{"formula": "intermetallic NiAuZn", "sg": "P2₁/m", "xc": "r²SCAN", "nearest neighbours (Ni–Zn) [Å]": 2.48, "nearest neighbours (Ni–Au) [Å]": 2.64}
{"formula": "scandium iridium germanide Sc₄Ir₇Ge₆", "sg": "Im3̄m", "xc": "r²SCAN", "nearest neighbours (Ir–Ge) [Å]": 2.54, "nearest neighbours (Sc–Ir) [Å]": 2.88}